crystal & symmetry & system & functional & remark & result \\
\hline
Si-Si bond cleavage in SiH$_2$(OH)-SiH$_2$SiH$_3$ (a cluster model of silicon) by HF$_2$⁻ in aqueous solution & - & 3 additional explicit water molecules, 1 M etchant, associative mechanism & r²SCAN-D4/SMD//B3LYP-D4 & this method missed its lab check & Gibbs energy of the product complex relative to the separated reactants (25 °C) -92.5 kJ/mol \\
amorphous InGaZnO$_4$ generated with a cooling rate of 3 K/ps & - & O atom (bonded to 1 In, 1 Ga and 1 Zn; 3.40 Å from the defect) at an O vacancy holding one H (charge +1; as H on metal; the missing O was bonded to 1 Ga and 2 Zn; nearest metals Ga at 1.5 Å, Zn at 2.0 Å, Zn at 2.6 Å, Ga at 2.9 Å and Ga at 2.9 Å) & r²SCAN & not checked against measurements; a learned potential made the glass; includes a lasting rearrangement of the glass; without the cell's charged background, about 0.2 eV higher per unit of positive charge; with the core hole its sign may differ & initial-state O 1s binding-energy shift (relative to its element's mean in the defect-free film) -0.57 eV; initial-state O 1s binding-energy shift (relative to the same atom without the defect) -0.14 eV \\
bare C54-TiSi2(001) & - & F atom (bonded to Ti of the surface) of reacted WF6 (split into F4W (on Si and Ti), F (on Si and Ti) and F (on Ti)), coverage 0.64 per nm² & RPBE ΔSCF on r²SCAN+rVV10 geometries & its lab check passed, but had no case like this; the thin slab distorts; the surface is metastable, as it has a lower form; other products may be lower & core-level F 1s binding energy (from the Fermi level, calibrated to one measured line) 683.65 eV \\
a single Cu adatom at a B step (with a triangular microfacet), with Ge in every second site of its edge, of Cu(111) & - & - & RPBE & the same calculation in r2SCAN+rVV10 missed its lab check on metal adatoms; the added element's arrangement is assumed & adsorption energy at the step's foot, from the free atom (negative if bound) -2.713 eV \\
monoclinic HfO$_2$ & P2$_1$/c, no. 14 & Cu in an interstitial position, charge 0, spin 1/2, about C1 symmetry, nucleus: O with 4 Hf at 2.12 to 2.30 Å, 2.86 Å from the atom with the most spin & HSE & this charge is never the stable one & isotropic ¹⁷O hyperfine coupling a -14.9 MHz; axial ¹⁷O hyperfine coupling b (A∥ = a + 2b) -7.70 MHz; quadrupole coupling eQVzz/h of ¹⁷O -0.45 MHz; field-gradient asymmetry η 0.67; net spin on the atom (in its Voronoi cell) 0.068 electrons; net s spin on the atom (in its PAW sphere) 0.002 electrons \\
amorphous In2O3 & - & O atom (neighbours In at 2.10 Å (which has 5 O), In at 2.10 Å (5 O), In at 2.10 Å (5 O); 3.16 Å from the defect) at an O vacancy (charge +2; the missing O was bonded to 3 In; nearest metals In at 2.1 Å, In at 2.1 Å, In at 2.3 Å, In at 3.5 Å and In at 3.6 Å) & LAK with a full core hole on r²SCAN geometries & such values missed their lab check; a learned potential made the glass; includes a lasting rearrangement of the glass & shift of the onset of the O K-edge absorption (relative to the same atom without the defect) -0.03 eV; shift of the centroid of the O K-edge absorption (relative to the same atom without the defect) -0.07 eV \\
Mo(100) slab, initially bare, with S surface coverage of 1.3 atoms per square nanometre & - & reaction S(g) → S(surface), 0.79 nm² supercell & r²SCAN+rVV10 & this method missed its lab check; a rebuilt layer, which a real surface needn't reach; r2SCAN+rVV10's magnetism here may be an artefact & mean reaction energy (from zero up to this coverage) -6.84 eV \\
NTi & Fm-3m, no. 225 & [111] tensile test at a constant confining pressure of 4 GPa, other stresses relaxed, stress and strain measured from the hydrostatically compressed state & r²SCAN & not checked against measurements; in r2SCAN an instability sets in before the peak & ideal tensile strength (first peak of the true stress) 117.9 GPa; engineering tensile strain at the peak stress 42.5 % \\
polar orthorhombic (Pca21) ZrO2 & - & (001) film at +2% biaxial strain, uniform polarization reversal with oxygen crossing the cation planes, through Pbcm & r²SCAN+rVV10 & not checked against measurements & switching barrier 137.0 meV per formula unit; spontaneous polarization (half the charge switched along c) 70.0 μC/cm² \\
HfAl$_2$O$_5$ in non-crystalline form & - & reaction Al-O + HF → Al-F + H-O of one molecule with one Al-O bond, one scissile bond of 1.8 Å selected for a low-lying transition state, with 4 O around the target Al and 3 Al around the leaving O, whose other bonds are at 120° and 131° to it & rev-vdW-DF2 on r²SCAN+rVV10 geometries & the same calculation in r2SCAN+rVV10 missed its lab check on reaction energies; a learned potential made the glass; other bonds change too; the search is unsure in glasses with a metal; the molecule falls apart with no barrier; includes a lasting rearrangement of the glass & reaction energy (from the free gas and the empty glass, negative if favourable) -1.08 eV \\
entrance-channel complex of the protolysis PtCl₂(CO)₂(g) + CH₃CH(CH₃)OH(g) → Pt(CH₃CH(CH₃)O)Cl(CO)₂(g) + HCl(g) & - & total electron spin 0 & ωB97X-D3(BJ) & - & Pt-Cl distance (bond that the reaction breaks) 2.30 Å; Pt-Cl Mayer bond order (bond that the reaction breaks) 0.78; H-O distance (bond that the reaction breaks) 0.97 Å; H-O Mayer bond order (bond that the reaction breaks) 0.95; Pt-O distance (bond that the reaction forms) 3.21 Å; Pt-O Mayer bond order (bond that the reaction forms) 0.06 \\
gas-phase ligand exchange Al(N(CH3)2)3 + AlH3 → AlH(N(CH3)2)2 + AlH2(N(CH3)2) & - & - & ωB97X-D3(BJ) & - & Al-H distance (new bond in the first product) 1.58 Å; Al-H Mayer bond order (new bond in the first product) 0.98; Hirshfeld charge on the Al in the first product 0.53 e; Al-N distance (new bond in the second product) 1.77 Å; Al-N Mayer bond order (new bond in the second product) 1.20; Hirshfeld charge on the Al in the second product 0.49 e \\
amorphous Al$_2$O$_3$ surface with 7.2 fluorine atoms per square nanometer & - & etch step *AlF + HF(g) → *AlF-F + H (on 1 O) (HF splitting its H-F bond), at a site with one Al that starts bonded to F at 1.78, O at 1.80, O at 1.88, O at 1.88 and O at 1.88 Å, 1.11 nm² cell & HSE06-D3(BJ)//r²SCAN+rVV10 & not checked against measurements; one patch of a glass that a learned potential made; one site of one small amorphous model; the surface is metastable, as it has a lower form & adsorption energy before reaction (negative if bound) -0.90 eV \\
Rh at an Ti site in a-Ti$_{38}$B$_{25}$N$_{37}$ & - & site-averaged & r²SCAN & a learned potential made the glass & Bader charge of Rh -0.06 e; Bader volume of Rh 17.0 Å³; magnetic moment of Rh 0.0 μB; distance from Rh to its nearest atom 2.07 Å \\
OZn & P6$_3$mc, no. 186 & wurtzite-type, sheared along [0001] on (11-20) with the remaining stresses relaxed to zero & r²SCAN & past the first instability in r2SCAN & shortest Zn-O distance (among the unstrained crystal's neighbours, at the highest stress) 1.95 Å; longest Zn-O distance (among the unstrained crystal's neighbours, at the highest stress) 2.01 Å \\
fluorine substituting for oxygen in amorphous indium gallium zinc oxide (In:Ga:Zn = 1:4:1) & - & at an O site with original bond lengths of 1.82 and 1.83 Å (Ga–O) and 2.02 Å (Zn–O) & r²SCAN & a learned potential made the glass; not checked against measurements; one site in one model; the ion has left its site, so it's more like an interstitial near a neutral vacancy & transition level below conduction band (+1/-1) -0.35 eV \\
P$_2$Pd$_{15}$ & R-3, no. 148 & - & RPBE//rev-vdW-DF2 & not checked against measurements; counts from a falsely ferromagnetic state of an element & harmonic free energy of formation at 200 °C (from solid Pd and black phosphorus) -0.271 eV/atom; harmonic free energy of formation at 300 °C (from solid Pd and black phosphorus) -0.274 eV/atom; harmonic free energy of formation at 400 °C (from solid Pd and black phosphorus) -0.276 eV/atom \\
amorphous In-Ga oxide (In:Ga = 1:1) & - & O atom (neighbours Ga at 1.81 Å (which has 4 O), Ga at 1.89 Å (5 O), In at 2.16 Å (6 O)), defect-free, quenched sample 3, 1 eV broadening, energy scale calibrated to ZnO's measured peak & r²SCAN with half a core hole & such values missed their lab check; a learned potential made the glass & onset of the O K-edge absorption (where the cross-section reaches 0.25 Mb) 532.82 eV; centroid of the O K-edge absorption (over 528 to 548 eV) 539.07 eV; peak energy of the O K-edge absorption (1st of 2 peaks) 535.7 eV; peak energy of the O K-edge absorption (2nd of 2 peaks) 539.6 eV \\
a 6-atom Ru cluster on Si(111), with one CH3 on each top Si atom & - & lowest form found, unreacted with the surface & r²SCAN+rVV10 & this method missed its lab check; rests on an intact structure that is metastable against reacting with the surface & energy to split into adsorbed clusters of 3 and 3 atoms 5.72 eV \\
breaking of the Ga-O bond in a cluster model of Ga$_2$O$_3$, Ga(OH)$_2$(H$_2$O)-OGa(OH)$_2$(H$_2$O), on reaction with Cl⁻ in the aqueous phase & - & with 3 extra explicit water molecules and 1 M etchant, route where the new group first attaches to the metal & B3LYP-D4/C-PCM & this method missed its lab check; the metal has fewer neighbors than in many solids, so may react far more easily than its film; the metal may hold too few waters; ωB97M-V's barriers on metals are below measured ones; forms with a further bridge, which can be much lower, were left out & Gibbs energy rise at 25 °C (between the two points that set ωB97M-V's barrier) 30.5 kJ/mol \\
[MoO$_2$(C$_3$H$_3$O$_4$)$_2$(H$_2$O)] species in an aqueous medium & - & octahedral, singlet, ligand bound by 3 carboxyl O, protonated at carboxyl O ×2; ligand, in any protonation state: malonate & ωB97M-V/SMD//B3LYP-D4 with 12 explicit outer waters & a species often fell apart among outer waters & total intrinsic atomic orbital charge on the outer waters 0.20 e \\
Mo2N & I41/amd & free-standing 0.57 nm diameter [100] nanowire, 9 atoms per repeat, as Mo6N3 & PBEsol on rescaled r²SCAN geometries & partly reconstructed from the ideal cut & density of states at the Fermi level (broadened, with the Fermi level inside its gap) 0.0890 states/(eV atom) \\
thermal atomic layer deposition of TaSi$_2$ from TaF$_5$ followed by SiH$_2$Cl$_2$ on the Si-terminated TaSi$_2$(10-12) surface & - & doses: 10 Pa for 2 s then 100 Pa for 10 s, with 5 s purges & a mean-field microkinetic model on optB88-vdW//rev-vdW-DF2 (worse than guessing on published processes) & this model missed its lab check; some by-products' volatility is assumed; saturation is unsure, as dense layers rebuild the surface; self-limited growth; the amount may depend on the film's assumed reach & net Si growth per cycle (300 °C) 7.6 atoms/nm²; net Ta growth per cycle (300 °C) 3.8 atoms/nm²; net Si growth per cycle (400 °C) 6.9 atoms/nm²; net Ta growth per cycle (400 °C) 3.8 atoms/nm² \\
the gas-phase dissociation ZnEt(OEt)⁻ → ZnEt⁻ + OEt & - & - & ωB97M-V//ωB97X-D3(BJ) & not checked against measurements; a structure keeps a stray imaginary mode; the ion is at best metastable & dissociation energy at 0 K 2.72 eV \\
gas-phase reaction W(C6H6)(CO)3 → W(C6H6)(CO)2 + CO & - & - & CCSD(T)//PBE0-D3(BJ) & a ground state's spin is unsure & bond dissociation enthalpy at 298 K 238.0 kJ/mol \\
gaseous SiMe(OMe)3 & - & - & PBE0-D3(BJ) & - & dipole moment 1.15 D; HOMO energy -8.06 eV; calculated HOMO-LUMO gap 7.87 eV; zero-point energy 434.5 kJ/mol; standard entropy at 298 K 463 J/(mol K); harmonic wavenumber of the strongest infrared band 1147 cm-1 \\
O$_2$* cracking to 2 atomic O* on a CoSi(100) slab with an Co/Si mixed termination & - & - & RPBE//rev-vdW-DF2 & not checked against measurements & reaction energy (each species adsorbed separately) -3.13 eV \\
amorphous gallium zinc oxide with an atomic Ga:Zn ratio of 5:1 & - & Ga atom (bonded to 4 O; 3.60 Å from the defect) at an O vacancy holding one H (charge -1; as H on metal; the missing O was bonded to 2 Ga and 1 Zn; nearest metals Ga at 1.2 Å, Ga at 1.8 Å, Zn at 2.5 Å, Ga at 3.3 Å and Ga at 3.3 Å) & HSE06 on r²SCAN geometries & such values missed their lab check; a learned potential made the glass; metals trap two of the electrons, and in HSE06 such forms are almost never as stable as charge +1 & quadrupole coupling C_Q of ⁷¹Ga -15.0 MHz \\
NH$_2$NH* dissociation into NH$_2$* and NH* on Ru(10-11) & - & - & harmonic transition-state theory on r²SCAN+rVV10//rev-vdW-DF2 & the same calculation in rev-vdW-DF2 missed its lab check on barriers & log10 of the forward rate constant in s⁻¹ (200 °C) 8.0; log10 of the forward rate constant in s⁻¹ (300 °C) 9.0; log10 of the forward rate constant in s⁻¹ (400 °C) 9.7; log10 of the backward rate constant in s⁻¹ (300 °C, per site at unit coverages) -9.2 \\
HfSiO4 & I41/amd & Ge on Hf's site, charge 0 & r²SCAN & - & Bader charge of O (mean over 2 atoms 1.9 Å from the defect's centre) -1.45 e; Bader charge of O (mean over 4 atoms 2.0 Å from the defect's centre) -1.46 e; Bader charge of O (mean over 2 atoms 2.7 Å from the defect's centre) -1.48 e; Bader charge of Si (one atom 2.8 Å from the defect's centre) 3.21 e; Bader charge of Si (one atom 3.3 Å from the defect's centre) 3.22 e; Bader charge of Si (mean over 2 atoms 3.4 Å from the defect's centre) 3.21 e \\
gas-phase reaction NBr3 → NBr2 + Br & - & - & ωB97M-V//PBE0-D3(BJ) & not checked against measurements & bond dissociation enthalpy at 298 K 108.0 kJ/mol; Gibbs energy of reaction at 298 K and 1 bar 67 kJ/mol; Gibbs energy of reaction at 500 K and 1 bar 39 kJ/mol; Gibbs energy of reaction at 700 K and 1 bar 11 kJ/mol \\
PSG with a 1:8 P:Si atomic ratio (modeled as Si$_{32}$P$_4$O$_{74}$) & - & reaction Si-O + H2O → Si-OH + H-O of one molecule with one Si-O bond, one scissile bond of 1.63 Å selected for a low-lying transition state, with 4 O around the target Si and 2 Si around the leaving O, whose other bond is at 126° to it & r²SCAN+rVV10 & barely checked against measurements; the glass is a bond-switching model; probably about 0.2 eV too low, to judge by coupled cluster on molecules & transition-state energy (relative to the free gas and the empty glass) 0.30 eV; activation barrier (from the molecule's lowest state beside the bond) 0.71 eV \\